DFT results

Al substituting for Ru at the Σ5 (210)[001] symmetric tilt grain boundary in RuAl with the CsCl structure, 1.19 nm² per antisite atom by RPBE (remark: not checked against measurements) → lowest segregation energy, referenced to a substitutional site in bulk RuAl (negative values favour segregation) -1.57 eV
Mn in place of Al at the RuAl(110) / TiN(111) (Ti-terminated) coincidence interface, 1 solute per 1.64 nm², 13:21 surface unit cell match, twist angle 11.3°, TiN strain 1.7% and -1.2% by PBEsol (remark: not checked against measurements; an idealized interface, with no sites tried inside the TiN) → lowest segregation energy, referenced to a substitutional site in bulk RuAl (negative values favour segregation) -0.02 eV